Crystal; Symmetry; Method; Total (electronic + ionic) dielectric constant
Mg4P2O; I4/mmm, #139; DFT-LDA; 30.8
Ca2Ga2Al2Se3S5; P1, #1; r²SCAN; 9.3